First-principles data

Pr2B4O8ICl in P1, #1 was studied in r2SCAN+rVV10, where its E_f equals -2.85 eV/atom. Within r2SCAN+rVV10, Ge2Bi5 in Pmmn, #59 is found to have a volume per atom of 31.7 A^3/atom. AgNa2SiO4 in P4/nmm, #129 was studied in r2SCAN, where its bulk modulus B equals 78 GPa. LiNiO2 in P21/c was studied in a test of r2SCAN+U's magnetic order (no splitting calculated) (remark: not an altermagnet), where its mean altermagnetic spin-splitting energy calculated with the HSE06 hybrid functional equals 0.000 eV. Within r2SCAN+U, AlMoB2O6 in R32, #155 is found to have a total magnetic moment per atom of 0.00 Bohr magnetons per atom. Hf3In2Ga in Cmmm was studied in r2SCAN, where its density ρ equals 11.40 g/cm^3, its energy above the lowest-energy combination of other phases equals 83 meV atom⁻¹, its cohesive energy equals 4.74 eV/atom and its density of states at the Fermi energy equals 0.55 per eV per atom. Within r2SCAN+rVV10, the (101) surface of Ag2HgGeTe4 in I-4 is found to have a specific surface energy of 0.34 J/m2. HfTc4C5 in P63/mmc was studied in r2SCAN, where its total magnetic moment per atom equals 0.00 Bohr magnetons per atom. Within r2SCAN+U+rVV10, CoWO7Se in Pmn21, #31 is found to have a volume per atom of 12.7 A^3/atom. Within r2SCAN+U, WMn2O4 in Fd-3m, #227 is found to have a modulus of rigidity of 26 GPa and a Young's modulus of 73 GPa. Li10MnO6 in Pnma was studied in r2SCAN+U, where its total magnetic moment per atom equals 0.00 Bohr magnetons per atom. Within r2SCAN+rVV10, VTi2TeSe4 in P-1, #2 (remark: the magnetic order is undecided) is found to have a maximum on-site magnetic moment of 2.11 μB, a saturation magnetization of 0.00 T, a modulus of the electron spin polarization P(E_F) of 0.00 % and an energy of the lowest non-ferromagnetic order relative to the ferromagnetic state of -10 meV per magnetic atom.